Calculated properties

DFT (PBEsol) predicts that LiAg3 (Pm-3m, no. 221) (lattice parameters set to PtAg3 values) has a mean NN distance of 2.834 Å and an average Li-site bond length (12 nearest neighbors) of 2.834 Å.
hybrid DFT (HSE06) gives Rb2LaYO4 (P2/m, no. 10) (lattice parameters set to K2LaYO4 values) a mean NN distance of 2.451 Å and an average Rb-site bond length (6 nearest neighbors) of 2.864 Å.
DFT (r2SCAN) predicts that ZrAl3-type Pd3In (I4/mmm, no. 139) (+1% (001) biaxial strain, out-of-plane dimension fixed) has a mean NN distance of 2.815 Å, a shortest bond length from Pd to its first coordination sphere of 2.810 Å and a longest Pd bond length in the first coordination shell of 2.920 Å.
hybrid DFT (HSE06) predicts that a 2D sheet of InSiTe3 (biaxial in-plane strain ε = -3%) has a mean NN distance of 2.542 Å, a thickness t measured between outermost atomic centres of 3.849 Å, a shortest bond length from Te to its first coordination sphere of 2.480 Å and a longest Te bond length in the first coordination shell of 2.480 Å.
DFT (PBEsol) predicts that CrAu5 (Cmmm, no. 65) ([010] axis strained by -3.6%, remaining dimensions unchanged) has a mean NN distance of 2.795 Å, a shortest bond length from Au to its first coordination sphere of 2.793 Å and a longest Au bond length in the first coordination shell of 2.895 Å.
DFT (r2SCAN) predicts that Pb2ScTaO6 (Pmm2, no. 25) (lattice parameters set to Pb2FeTaO6 values) has a mean NN distance of 2.039 Å and an average Sc-site bond length (6 nearest neighbors) of 2.059 Å.
DFT (r2SCAN) predicts that ZrW3Si2 (Fmm2, no. 42) (lattice parameters set to ZrTa3Si2 values) has a mean NN distance of 2.631 Å and an average W-site bond length (15 nearest neighbors) of 3.062 Å.
DFT (r2SCAN) predicts that WC (P4/nmm, no. 129) (+2.25% (100) biaxial strain, out-of-plane dimension fixed) has a mean NN distance of 2.192 Å, a shortest bond length from W to its first coordination sphere of 2.192 Å and a longest W bond length in the first coordination shell of 2.377 Å.
DFT (PBEsol) predicts that Ta4RhFe3 (P4/mmm) (+2.25% shear strain between [100] and [001]) has a mean NN distance of 2.611 Å, a shortest bond length from Fe to its first coordination sphere of 2.592 Å and a longest Fe bond length in the first coordination shell of 2.710 Å.
DFT (PBEsol) gives Li2Se (Pn-3m, no. 224) (remark: doubtful) a mean NN distance of 2.371 Å, a unit-cell edge length a of 5.475 Å and an average Li-site bond length (2 nearest neighbors) of 2.371 Å.
DFT (PBEsol) predicts that ordered MnIn0.5Ga0.5 (P4/mmm, no. 123) has a mean NN distance of 2.725 Å, a unit-cell edge length a of 3.933 Å, a c-axis lattice parameter of 3.772 Å and an average In-site bond length (12 nearest neighbors) of 2.744 Å.
DFT (PBEsol) gives MnFeCo2Pd4 (Pmm2) (on the lattice of MnFeCo2Ni4) a mean NN distance of 2.409 Å and an average Pd-site bond length (12 nearest neighbors) of 2.489 Å.
r²SCAN+D3(BJ) gives ZrTi2Se6 (P-31m, no. 162) (lattice parameters set to ZrSn2Se6 values) a mean NN distance of 2.625 Å and an average Ti-site bond length (6 nearest neighbors) of 2.613 Å.
DFT (PBEsol) predicts that Ba2SnGeO6 (P4/mmm) (+2.4% biaxial strain in the (001) plane, other dimensions held) has a mean NN distance of 2.161 Å, a shortest bond length from Ba to its first coordination sphere of 2.813 Å and a longest Ba bond length in the first coordination shell of 2.945 Å.
DFT (r2SCAN) gives Y3CoAl3Si2 (P-62m, no. 189) (under +3% shear between [0001] and [1-100]) a mean NN distance of 2.672 Å, a shortest bond length from Co to its first coordination sphere of 2.567 Å and a longest Co bond length in the first coordination shell of 2.775 Å.
DFT (PBEsol) predicts that Ag2Au6GeSb (C2, no. 5) (lattice parameters set to Ag2Au6InSb values) has a mean NN distance of 2.878 Å and an average Ge-site bond length (12 nearest neighbors) of 2.931 Å.
DFT (r2SCAN) gives In3Sc2N5 (C2/m) (+3% uniaxial strain along [001], other dimensions held) a mean NN distance of 2.298 Å, a shortest bond length from Sc to its first coordination sphere of 2.271 Å and a longest Sc bond length in the first coordination shell of 2.343 Å.
DFT (PBEsol) gives low-temperature monoclinic BaBiO3 (P21/c, no. 14) (under +3.6% shear between [010] and [100]) a mean NN distance of 2.257 Å, a shortest bond length from O to its first coordination sphere of 2.120 Å and a longest O bond length in the first coordination shell of 2.314 Å.
DFT (PBEsol) predicts that a sheet of SnHfS2Se2 has a mean NN distance of 2.589 Å, a thickness t measured between outermost atomic centres of 3.264 Å, a unit-cell edge length a of 3.651 Å, a lattice parameter b of 6.456 Å and an average Hf-site bond length (6 nearest neighbors) of 2.621 Å.
DFT (PBEsol) gives Cr2AgSe4 (Fd-3m, no. 227) (↑↑↓↓) a mean NN distance of 2.498 Å.
DFT (r2SCAN) gives kotulskite (PdTe) (P63/mmc) (+3.38% shear strain between [0001] and [1-100]) a mean NN distance of 2.775 Å, a shortest bond length from Pd to its first coordination sphere of 2.771 Å and a longest Pd bond length in the first coordination shell of 2.871 Å.
DFT (r2SCAN) gives ZrNbFe2P2 (Pmn21) (+1.5% shear strain between [001] and [010]) a mean NN distance of 2.368 Å, a shortest bond length from Fe to its first coordination sphere of 2.222 Å and a longest Fe bond length in the first coordination shell of 2.485 Å.
DFT (r2SCAN) predicts that Y2AlBN4 (P-6m2, no. 187) (lattice parameters set to In2AlBN4 values) has a mean NN distance of 1.840 Å and an average Y-site bond length (5 nearest neighbors) of 2.199 Å.
DFT (PBEsol) predicts that CrSn (P213, no. 198) (lattice parameters set to CrGe values) has a mean NN distance of 2.433 Å and an average Sn-site bond length (13 nearest neighbors) of 2.698 Å.